Simulation summary

As vacancy near the heterointerface of In0.5Ga0.5As grown pseudomorphically on InP(001), 9.6 angstroms inside the In0.5Ga0.5As from interface 2, at a site with 2 Ga and 2 In bonds | HSE (remark: one site in one model; one charge is only metastable; not converged with the cell's size; this method missed its lab check; includes rebonding) | trap energy ET − Ev in In0.5Ga0.5As band-edge reference, vertical transition 0 → -1: 1.09 eV | relaxation energy after the vertical transition from charge 0 to -1: 0.40 eV | trap energy ET − Ev in In0.5Ga0.5As band-edge reference, vertical transition -1 → 0: 0.39 eV | relaxation energy after the vertical transition from charge -1 to 0: 0.30 eV | mass-weighted displacement ΔQ between charge states 0 and -1: 8.1 amu^½ Å
As vacancy near the interface of Al2O3 on As-terminated In0.5Ga0.5As(001), In0.5Ga0.5As side of interface 1 (upper As-terminated (001) face, against Al2O3), 3.8 Å deep, coordinated by 2 Ga + 2 In | HSE (remark: one site in one model; a metastable level; this method missed its lab check; includes rebonding) | trap energy ET − Ev in In0.5Ga0.5As band-edge reference, vertical transition +3 → +2: 0.69 eV | relaxation energy after the vertical transition from charge +3 to +2: 0.55 eV | mass-weighted displacement ΔQ between charge states +3 and +2: 7.0 amu^½ Å